Computed values

Crystal  Symmetry  Case  Functional  Remark  Only stable charge state [e]
BiSbTe3  P2/m, No. 10  Y-for-Bi substitution (Y_{Bi}), ordered alloy  r²SCAN+rVV10 with HSE06 band edges  this method missed its lab check  0.00